First-principles data

rhombohedral LiHgP in R3m (ε_biaxial = +3%, strain plane (111)) was studied in PBE, where its theoretical gap between filled and empty levels equals 0.059 eV.
rhombohedral Ag3PS3 in R3c was studied in PBEsol, where its hole mass (harmonic mean over directions) equals 0.518 m_e.
Within SevenNet-l3i5 (machine-learned potential), the (110) surface plane of B3 beryllium telluride (film 11.9 angstroms in thickness) is found to have a surface energy of 0.36 J/m².
A (010)-oriented film of InGaAlAs3 (thickness ≈ 10 Å, indexed as {100} in the underlying tetragonal cell, Sb substituted for the outermost As) was studied in HSE06@PBE, where its theoretical smallest direct gap equals 1.047 eV.
Hg on the Ga site in rhombohedral GaAl3Sb4 in R3m (1-in-4 replacement) was studied in PBE, where its substitution energy equals 0.93 eV.
tetragonal Zr3Ag3Sn2 in P4mm was studied in PBE, where its density of states within about 0.4 eV of the Fermi level equals 0.450 states/eV per atom.
A freestanding sheet of rhombohedral Sb2SeTe2 in R3m (1L) was studied in PBE+D3(BJ) (remark: doubtful), where its ionization potential equals 5.41 eV.
A freestanding sheet of monoclinic BiSb3Se2Te4 in Cm (1L) was studied in HSE06@PBE, where its theoretical band gap equals 1.07 eV.